Simulation summary

According to DFT-HSE06, Ir on Al's site in Al7BN8 (space group Cm) (an ordered alloy, on the 4b site with 4 N neighbours at a mean 1.90 Å) has a d_NN(Ir–N) at q = 0 of 2.05 Å, a displacement of Ir from the lattice site in charge state 0 of 0.28 Å, a d_NN(Ir–N) at q = -1 of 2.06 Å, a displacement of Ir from the lattice site in charge state -1 of 0.39 Å, a d_NN(Ir–N) at q = -2 of 2.10 Å and a displacement of Ir from the lattice site in charge state -2 of 0.51 Å.